Calculated properties

When the hexagonal Zr5Sn3Si (11-20) surface (P63/mcm, #193) is calculated with r2SCAN, the WF is 4.04 eV.

We ran r2SCAN on the orthorhombic HfPd (110) surface (Cmcm, #63) and found that its WF is 4.30 eV.

We ran r2SCAN on the cubic ordered W0.5Mo0.5 (110) surface (Fd-3m, #227) and found that its WF is 4.71 eV.

When the orthorhombic CaAu2 (121) surface (Imma, #74) is calculated with r2SCAN, the WF is 3.54 eV.

When the trigonal PtAs (0001) surface (P-3m1, #164) is calculated with r2SCAN, the WF is 4.55 eV.

When the orthorhombic Y2NbCo2 (112) surface (Immm, #71) is calculated with r2SCAN, the WF is 3.66 eV.

We ran r2SCAN on the (010) surface of YPd4Si2 (Pnma) and found that its WF is 4.24 eV.

We ran r2SCAN on the fluorite-type PtSn2 (211) surface and found that its WF is 4.45 eV.

We ran r2SCAN+rVV10 on the monoclinic Y6GaTe3Se2 (10-1) surface (C2/m, #12) and found that its WF is 3.10 eV.

We ran r2SCAN on the (112) surface of CoSn2 (I4/mcm) and found that its WF is 4.44 eV.

When the cubic Co3Al (110) surface (Fm-3m, #225) is calculated with r2SCAN, the WF is 4.94 eV.

We ran PBEsol on the (10-10) surface of Ni2Ga2Ge (P-3m1) (no spin) and found that its WF is 4.69 eV.

When the cubic ordered V3Ge0.5Si0.5 (211) surface (Pm-3, #200) is calculated with PBEsol, the WF is 4.12 eV.

We ran r2SCAN on the triclinic Li2Mg2Ag5 (12-1) surface (P-1, #2) and found that its WF is 3.64 eV.

We ran r2SCAN on the tetragonal ordered Mg1.5Hg0.5Au (001) surface (P4/mmm, #123) and found that its WF is 4.13 eV.

When the orthorhombic GdFeNi4 (131) surface (Cmmm, #65) is calculated with r2SCAN, the WF is 4.01 eV.